Computed values

Ag7S2F2 (No. 12) by r2SCAN → mean Bader basin volume (Ag) 18.3 Å³, mean Bader basin volume (S) 18.5 Å³, mean Bader basin volume (F) 13.5 Å³
AgY2LiS4 (No. 10) by r2SCAN → hole mass (at 12° from [10−1]) 0.32 m_e, hole mass (along b) 1.2 m_e, hole mass (at 10° from [101]) 1.6 m_e
RbGeClF2 (No. 11) by HSE06 → calculated band gap 4.5 eV
MgRb2H4 (No. 62) by HSE06 → calculated band gap 5.0 eV
ScFeTlCl6 (No. 5) by r2SCAN+U+rVV10 → electron mass (at 2° from [101]) 4.2 m_e, electron mass (along b) 22 m_e, electron mass (along [10−1]) 29 m_e
C15H24CrN3 (No. 146) by r2SCAN+rVV10 → energy of formation 0.1 eV/atom
YbHg (Pm-3m) by r2SCAN → absorption of a small sphere in water (400 to 700 nm) 22 μm²/μm³, absorption of a small sphere in water (700 to 1350 nm) 4.7 μm²/μm³
MgHf3Zr4N8 (R-3m) by r2SCAN → electrons per atom (filled shells, Hf 5d) 2.3, band centre from the Fermi level (filled shells, Hf 5d) -4.89 eV, electrons per atom (filled shells, Zr 4d) 2.5, band centre from the Fermi level (filled shells, Zr 4d) -4.24 eV, electrons per atom (filled shells, N 2p) 4.2, band centre from the Fermi level (filled shells, N 2p) -5.26 eV
L12 AuPd3 (No. 221) by r2SCAN → elastic constant (C11) 208 GPa, elastic constant (C12) 157 GPa, elastic constant (C44) 72.8 GPa
PdCo2Zr3 (No. 123) by r2SCAN → colour CIELAB (L*) 75, colour CIELAB (a*) -1, colour CIELAB (b*) 5, colour CIELAB (C*) 5
LaK2P2S7 (No. 14) by r2SCAN+rVV10 → electron density of states mass 2.1 m_e, effective density of conduction states at 300 K 7.8e+19 per cm³, distance to the next conduction band 0.00 eV, hole mass 2.1 m_e, hole density of states mass 3.5 m_e, effective density of valence states at 300 K 1.7e+20 per cm³
Al2Zr6S (No. 14) by r2SCAN → plasma frequency 1.69 eV, rms Fermi velocity 1.66 ×10⁵ m/s, resistivity times mean free path 31.3 ×10⁻¹⁶ Ω m², lowest plasma frequency 1.35 eV, highest plasma frequency 1.98 eV, resistivity times mean free path along best axis 23.5 ×10⁻¹⁶ Ω m²
RhLa2Ge (No. 11) by r2SCAN → interband ε2 (3 eV) 15, interband ε2 (5 eV) 8.0
PtAu2In6 (Immm) by r2SCAN → unscreened plasma energy of free electrons 7.35 eV, least unscreened plasma energy over polarisations 7.18 eV, lowest plasmon 10.85 eV, plasmonic quality −ε1/ε2 at 633 nm 0.34, sunlight absorbed by an opaque piece 26 %, daylight through a 10 nm film 22 %
TiCu3O4 (No. 12) by r2SCAN+U → volume 12 Å³/atom
In5Ca3Br12 (No. 189) by r2SCAN+rVV10 → volume 31 Å³/atom
PbCo6Y12 (No. 204) by r2SCAN → shear modulus 34.7 GPa, Young's modulus 85.9 GPa, Poisson ratio 0.24, density 5.84 g/cm³, hydrostatic bulk modulus 54.7 GPa, universal anisotropy index 0.00
MnZnBi2O6 (No. 99) by r2SCAN+U → field gradient Vzz (Bi) -20.0 ×10²¹ V/m², field gradient's asymmetry (Bi) 0.70, quadrupole coupling size (Bi) 204 MHz, highest NQR line (Bi) 32.6 MHz, field gradient Vzz (Zn) -5.05 ×10²¹ V/m², field gradient's asymmetry (Zn) 0.00
SnNTe (No. 14) by r2SCAN+rVV10 → elastic constant (C44) 40.8 GPa, elastic constant (C55) 4.7 GPa, elastic constant (C66) 2.1 GPa, elastic constant (C15) 1.1 GPa, elastic constant (C25) -6.2 GPa, elastic constant (C35) -10.0 GPa
FeAs2O4 (No. 135) by r2SCAN+U → distance to the next valence band of its spin 0.00 eV
ZrCdK2O4 (No. 10) by r2SCAN → electron density of states mass 0.43 m_e, effective density of conduction states at 300 K 7e+18 per cm³, distance to the next conduction band 0.29 eV, hole mass 1.3 m_e, hole density of states mass 1.6 m_e, effective density of valence states at 300 K 5.3e+19 per cm³
CoFeCaAs2 (No. 119) by r2SCAN → bulk modulus 63 GPa
GaSrCsSe3 (No. 63) by r2SCAN+rVV10 → band centre from the valence band top (filled shells, Se 4p) -1.53 eV
Ga8Pt6Ge (No. 148) by r2SCAN → field gradient Vzz (Ge) 14.7 ×10²¹ V/m², field gradient's asymmetry (Ge) 0.00, quadrupole coupling size (Ge) 69.7 MHz, highest NQR line (Ge) 11.6 MHz
Ag2Y2Te3Se (No. 8) by r2SCAN+rVV10 → energy of formation -1.2 eV/atom
Li4CoSnO6 (C2) by HSE06 → sizes of the largest moments within atomic spheres (Co) 1.07 μB
Au12Pd3Cr (No. 123) by r2SCAN → energy of formation -0.1 eV/atom
PdIr2Mg3Y2La (No. 38) by r2SCAN → plasma frequency 2.92 eV, rms Fermi velocity 3.53 ×10⁵ m/s, resistivity times mean free path 22.0 ×10⁻¹⁶ Ω m², lowest plasma frequency 2.53 eV, highest plasma frequency 3.49 eV, resistivity times mean free path along best axis 14.9 ×10⁻¹⁶ Ω m²
FeCs4Se4 (No. 137) by r2SCAN+rVV10 → other spins edge below the valence band top 0.17 eV, other spins edge above the conduction band bottom 1.20 eV
Be4H7F (No. 31) by r2SCAN → energy of formation -0.5 eV/atom
Mn3CoMgO8 (No. 166) by r2SCAN+U → effective density of valence states at 300 K 5.1e+20 per cm³, distance to the next valence band of its spin 0.05 eV, distance to the valence top of the other spin 0.04 eV
CuAgCa2F8 (No. 2) by r2SCAN → energy of formation -2.9 eV/atom